Computed values

Calculations on a N dopant on a Te site in cubic cadmium telluride with r2SCAN+rVV10 yield a Bader charge of the N atom in charge state -1 of -1.32 e.